Simulation summary

At the DFT (r2SCAN) level, KScNb2O6 (space group P4/mmm) shows a lowest optical phonon at the zone centre (negative if imaginary) of -161.0 cm⁻¹.
At the DFT-PBEsol level, a 2D slab of scandium aluminate (ScAlO3) shows a mean distance to the nearest neighbour of 1.904 Å, a height between the outermost atoms of 4.474 Å, a lattice constant a of 3.113 Å and a mean distance from the Sc site to its 4 nearest neighbours of 1.931 Å.
According to DFT-PBE, CrFeCuIn (space group P4mm) (at 8 GPa) (remark: not the ground state) has a computed band gap of 0.00 eV.
According to DFT-PBE, cobalt(II) oxide (CoO) (space group P6_3/mmc) (on the lattice of FeO) has a mean distance to the nearest neighbour of 2.141 Å and a mean distance from the Co site to its 6 nearest neighbours of 2.141 Å.
According to DFT (r2SCAN), NiCu7In4 (space group P-3m1) has a volume of 14.6 Å³/atom.
According to DFT-PBE, CoRu3Si4 (space group Pm) has a density of states within about 0.2 eV of the Fermi level of 0.624 states/eV per atom, a spin polarisation near the Fermi level of -2.76 % and a largest spin moment on one atom of 0.476 μB.
According to DFT-PBE, MgCd2Zn3O6 (space group P3m1) (+2% biaxial strain in the (0001) plane) has a mean electron effective mass of 0.13 m_e.
According to PET-OMAD-S+D3(BJ) (machine-learned potential), ordered In0.5Ga0.5Se0.5Te0.5 (space group P3m1) has a formation energy of -0.32 eV/atom.
According to PBE+U, MgNi2O3 (space group P-3m1) (-3% biaxial strain in the (0001) plane) (remark: doubtful) has a mean electron effective mass of 0.33 m_e.
According to DFT-PBE, CsCrP2Se7 (space group C2) (+1% uniaxial strain along [100]) has a largest spin moment on one atom of 2.846 μB, an energy relative to the unstrained cell of 0.420 meV/atom and a uniaxial stress, positive in tension of 0.437 GPa.
According to MACE-MPA-0 (machine-learned potential), Ba2ZrTiO6 (space group Fm-3m) has a shear modulus (Hill average) of 88.86 GPa, a Young's modulus (Hill average) of 223.7 GPa, an elastic constant C11 of 268.7 GPa, an elastic constant C12 of 97.06 GPa, an elastic constant C44 of 90.94 GPa and a Poisson's ratio (Hill average) of 0.258.
At the WC level, rutile magnesium fluoride (space group P4_2/mnm) (-1.5% uniaxial strain along [100]) shows a lowest optical phonon at the zone centre (negative if imaginary) of 57.04 cm⁻¹.
According to DFT-PBE, Ti6AlN7 (space group C2/m) has a density of states within about 0.4 eV of the Fermi level of 0.358 states/eV per atom, a shear modulus (Hill average) of 184.1 GPa, a Young's modulus (Hill average) of 450.4 GPa, a Poisson's ratio (Hill average) of 0.223, a longitudinal speed of sound in a polycrystal of 9.990 km/s and a transverse speed of sound in a polycrystal of 5.965 km/s.
According to PET-OMat-S (machine-learned potential), HgMn3S2Te2 (space group P3m1) has a formation energy of -0.23 eV/atom.
As measured, Ta2O5 (phase not stated) has a formation enthalpy of -486 kcal/mol (298 K). According to DFT-PBE, Ta2O5 (space group I4/mmm) has a formation energy of -2.74 eV/atom.
According to DFT-PBEsol, β-germanium nitride (-1.5% biaxial strain in the (0001) plane) has a computed band gap of 2.22 eV.